rMGGAC run on AlNbO4 (space group C2/c, no. 15) finished: directionally averaged hole effective mass (harmonic mean) = 1.033 mₑ
PBEsol run on TiNbCoSi2 (space group I-4m2, no. 119), at a pressure of 7.5 GPa (remark: without LO-TO splitting) finished: highest optical phonon frequency at Γ = 591 cm⁻¹
r2SCAN+D3(BJ) run on ZnHfF6 (space group R-3, no. 148), constrained to the ZnTiF6 lattice finished: softest optical mode frequency at q = 0 (negative if unstable) = 121.8 cm⁻¹, mean clamped-ion dielectric constant = 2.376, direction-averaged n(0) = 1.541, Δn (ne − no) = 0.001
PBEsol run on LiSe8 (space group P-1, no. 2) (remark: doubtful: it includes the strain energy of another functional's geometry) finished: formation energy = -0.04 eV atom⁻¹